Computed values

Formula, Space group, Functional, Remark, Formation energy from the elements [eV atom⁻¹]
Hf3SnO8, #71, DFT-PBEsol, -, -3.05
thorium diantimonide, #129, BLYP, -, -0.75
Mn2Au, #139, SevenNet-0 (machine-learned potential), not the ground state; doubtful: it relaxed to a cell whose proportions differ from the given one's by over 8%, 0.13
LaAu3GaAl, P2/m, DFT (r2SCAN), doubtful: it includes the strain energy of another functional's geometry, -0.67